formula, case, theory, remark, result
α-quartz SiO₂(0001) with 9.7 geminal silanols per nm² after substituting Cl for 6.3 OH per nm², "one impact of a neutral 25 eV Ar atom, projectile launched perpendicular to the surface, aimed to miss chlorine at height 0.7 Å by 1.52 Å and oxygen at depth 2.2 Å by 1.33 Å, 0 K substrate, negative depths lie above the highest host atom", r2SCAN molecular dynamics, "one trajectory, not a mean", substrate kinetic energy E_k at 39.4 fs 5.20 eV; substrate kinetic energy E_k at 46.9 fs 6.24 eV; substrate kinetic energy E_k at 57.4 fs 8.63 eV; substrate kinetic energy E_k at 99.4 fs 7.54 eV; substrate kinetic energy E_k at 259.9 fs 7.40 eV; substrate kinetic energy E_k at 393.4 fs 4.94 eV
non-crystalline HfO₂ carrying OH at 6.7 nm⁻², "one impact of a neutral 25 eV Ar atom, normally incident, aimed 1.81 Å from H at depth 0.8 Å and 1.95 Å from O at depth 1.2 Å, substrate temperature 0 K, depths relative to the highest substrate atom, negative above it", r2SCAN molecular dynamics, "the total energy wasn't well conserved; one trajectory, not a mean; a learned potential made the glass", substrate kinetic energy E_k at 1.2 fs 0.00 eV; substrate kinetic energy E_k at 7.1 fs 0.00 eV; substrate kinetic energy E_k at 13 fs 0.02 eV; substrate kinetic energy E_k at 19 fs 0.20 eV; substrate kinetic energy E_k at 25.1 fs 0.60 eV; substrate kinetic energy E_k at 31.2 fs 0.45 eV